{"compound": "amorphous phase of InGaZnO4 (3 K/ps quench)", "system": "O atom (bonded to 1 In, 1 Ga and 1 Zn at 1.80 to 2.19 Å), no defects, quench #4", "method": "LAK on r2SCAN geometries", "remark": "such values missed their lab check; a learned potential made the glass", "quadrupole coupling C_Q of ¹⁷O [MHz]": -3.98}